Simulation summary

Calculations on monoclinic Ba2LaNbO6 [C2/m] with DD-r²SCANH yield a calculated band gap of 5.26 eV. With DFT (PBEsol), we obtain for BaSbH [P1] (-3% biaxial strain in the (010) plane) a volume of 26.7 Å³ per atom. With r2SCAN meta-GGA, we obtain for monoclinic RbTiSe2 [C2/c] a lattice constant a of 7.691 Å, a lattice constant b of 12.32 Å, a lattice constant c of 6.089 Å, a density of 3.668 g/cm³, a mean distance to the nearest neighbour of 2.757 Å and a β of the conventional cell of 114.0 °. Calculations on tetragonal K5AgO2Se [P4/mmm] (+2% uniaxial strain along [001], other dimensions held) with DFT (PBEsol) (remark: doubtful) yield a hole mass (harmonic mean over directions) of 2.164 m_e. With HSE06 hybrid DFT, we obtain for monoclinic ordered Ba0.5Sr0.25Ca0.25Se0.75S0.25 [C2/m] (C2/m order with 50% unlike pairs) an energy relative to the Pm order of 8.799 meV/atom. With MACE-MPA-0 (machine-learned potential), we obtain for orthorhombic Ba2ScBiNb2O9 [Cmmm] a volume of 14.3 Å³ per atom. Calculations on monoclinic MnCo2Pt8 [C2/m] with MACE-MPA-0 (machine-learned potential) yield a volume of 14.8 Å³ per atom. With RPA@r²SCAN, we obtain for rock-salt mercuric oxide [Fm-3m] (started as I4/mmm) (remark: doubtful: it includes the strain energy of another functional's geometry) an energy relative to the rocksalt structure of -0.11 meV/atom.